Computed values

## MgNb2Ir2 (P4/mbm), (100) surface, 7.6 Å film
HSEsol results
remark: doubtful: it includes the strain energy of another functional's geometry
surface energy γ: 2.87 J m⁻²

## SrSiO$_3$ (Pna2$_1$), (010) slab, 5.6 Å thick
optB86b-vdW results
remark: doubtful: it includes the strain energy of another functional's geometry
surface energy γ: 0.68 J m⁻²